With r2SCAN+rVV10, we obtain for Ga2 Mg2 S3 Te2 in P3̄m1 a maximum directional lattice thermal conductivity at 300 K from the Boltzmann transport equation with r2SCAN of 5.24 W/mK.

Calculations on Ag1 Mg2 Sc2 in I4/mmm with r2SCAN with the coupling to phonons yield a Sommerfeld coefficient γ (r2SCAN, SOC-corrected where applicable) of 10.51 mJ/(mol K²).

Calculations on CuIn2AsTe2 in I-4m2 with r2SCAN yield a r2SCAN BTE mean free path Λ_50 at 50% thermal conductivity accumulation at 300 K of 118.4 nm and a four-phonon scattering fraction for heat-carrying modes at 300 K from the Boltzmann transport equation with r2SCAN of 16.2 %.

With Boltzmann equation in r2SCAN, with In's mass set to 24.3, we obtain for In1 Mg2 N4 P1 in Pmn2₁ (temperature: 300, mass of: In, mass: 24.3) a directionally averaged κ_L at 300 K from the r2SCAN phonon BTE with one element's mass altered of 46.44 W/mK, a maximum directional κ_L at 300 K from the r2SCAN phonon Boltzmann transport equation with one element's mass modified of 53.53 W/mK, a r2SCAN BTE phonon thermal conductivity κ_ph in the direction of poorest heat conduction at 300 K, with one element assigned a different mass of 36.84 W/mK, a lattice thermal conductivity anisotropy κ_max/κ_min at 300 K with one element's mass changed (BTE, r2SCAN) of 1.45, a mean phonon thermal conductivity of the isotopically pure crystal at 300 K from the Boltzmann transport equation in r2SCAN, with the mass of one element altered of 48.12 W/mK and an average phonon linewidth-to-frequency ratio at 300 K from the r2SCAN Boltzmann transport equation with the mass of one element modified of 0.49 %.

Calculations on Dy2CO in C2/c with Meep, on r2SCAN yield an extinction ratio of the wire-grid polariser at a wavelength of 193 nm of 41.5 dB and a wire-grid polarizer transmittance at 193 nm of 27 %.

With G0W0@r2SCAN, we obtain for Au2 Ga2 Li1 in Pmmn an inelastic lifetime τ of 2 eV electrons in the G0W0 approximation of 12.3 fs, a G₀W₀ IMFP for 2 eV electrons of 10.4 nm, a G₀W₀ IMFP for 5 eV electrons of 2.3 nm, a G0W0 hole lifetime at 2 eV of 8.6 fs and a hole λ_inel (2 eV, G₀W₀) of 6.7 nm.

Calculations on F6 Pd1 Zn1 in R3̄ with perturbation theory (r2SCAN) yield an ε_∞ (AMSET input) of 3.6.

With r2SCAN with the gap of HSE06, with independent particles, we obtain for Ga2 Ge1 N4 Zn1 in I4̄2m a maximum principal index of refraction at λ = 532 nm of 2.35.

Calculations on Ba1 O2 Rb2 in P2₁/c with PBE0, of the electrons alone, at long wavelengths yield a birefringence of 0.037 and a real part of the refractive index of 1.733.

Calculations on Hf1 Mg1 Pd1 in P4/nmm with r2SCAN, for the best-conducting or the mean polarisation (remark: above a zero of ε1 at 1.54 eV that is too damped to count) yield a lowest plasmon energy ħω_p (highest-conductivity or averaged polarization) of 12.20 eV.

Calculations on the (310) surface plane of Mn2 Ni1 Te4 in Fd3̄m with r2SCAN yield a vacuum work function of 5.10 eV.

Calculations on the (120) surface plane of wurtzite-stannite Cu₂MnSiS₄ with r2SCAN yield a surface energy per unit area of 0.33 J m⁻².

With r2SCAN, we obtain for CrVO4-type TiPO4 in Cmcm a D_calc of 3.55 g/cm3, a signed distance to the hull of all other phases (positive above) of 19 meV/atom and an atomisation energy per atom of 6.02 eV atom⁻¹.

With r2SCAN, we obtain for the (112) surface plane of Pt1 Si2 Zr2 in Immm a surface energy per unit area of 1.81 J m⁻².

With r2SCAN, we obtain for YMoN2 in P-1 a ΔH_f of -1.15 eV atom⁻¹.

Calculations on Cd2 S3 Zn1 in Cmc2₁ with r2SCAN yield a calculated lowest direct bandgap of 1.91 eV.